Computed values

According to r²SCAN, a Si vacancy with added 3 H near the interface of SiO2 on the polar faces of 4H-SiC (0.7 Å into the 4H-SiC from interface 1, the Si face, (0001), of 4H-SiC against SiO2) (remark: one site in one model; the defect moves or rebonds away from this site; includes a wider rearrangement of the stack; not checked against measurements) has a binding energy (positive if bound) relative to 3 separate atoms of interstitial H 7.0 Å into the 4H-SiC (Fermi level at the VBM of 4H-SiC) of 5.21 eV and a binding energy (positive if bound) relative to 3 separate atoms of interstitial H 7.0 Å into the 4H-SiC (Fermi level at mid-gap of 4H-SiC) of 11.07 eV.
According to r2SCAN+rVV10, the band of the C-C stretch of CH3 bonded to C (mixed with the rock of CH3 bonded to C; the 2nd highest in wavenumber of 3 such; one mode per cell) at the reacting site after the step SiH3(NiPr2) → SiH3* + NiPr2* on clean Mo(110) surface (1.1 nm² supercell) (remark: not checked against measurements; the product may have lower forms) has an infrared band strength per cell for out-of-plane polarisation of 0.0 km/mol.